Calculated properties

| Crystal | Symmetry | System | Functional | Remark | Interatomic distance of the Al-Al neighbours stretched most by the load at 14% strain in compression [Å] | Interatomic distance of the Al-Al neighbours stretched most by the load at 15% strain in compression [Å] | Interatomic distance of the Al-Al neighbours stretched most by the load at 16% strain in compression [Å] |
|---|---|---|---|---|---|---|---|
| cubic aluminum | Fm-3m | under uniaxial compression along [111], all other stress components relaxed | r²SCAN | past the first instability in r2SCAN | 3.033 | 3.068 | 3.107 |